Q: What does ωB97M-V/C-PCM//B3LYP-D4 give for the Si(NH2)(OH)2-N(SiH3)2 + 2 HF reaction in water (Si–N cleavage, silicon nitride cluster model) (3 further explicit waters, etchant at 1 mol/L, its parts already together, associative path) (remark: this method missed its lab check; the change with temperature is unreliable; probably overstates the barrier, as another protonated group would leave first; ωB97M-V's Si-N barriers are far below those from measured etch rates)?
A: The per-bond log10 TST rate (rate in s⁻¹) for 1 M preassociated etchant at T = 80 °C is 6.9.

Task: estimate the DLPNO-CCSD(T)/CBS//B3LYP-D4 plus ωB97M-V/SMD solvation result for the breaking of the Si-O bond in a cluster model of SiO2, Si(OSiH3)F2-OSiH3, on reaction with HF2⁻ in the aqueous phase (2 further explicit waters, etchant at 1 mol/L, associative path) (remark: this method missed its lab check; the change with temperature is unreliable).
Answer: log10 of the per-bond transition state theory rate in s⁻¹ at 80 °C in 1 M etchant 5.0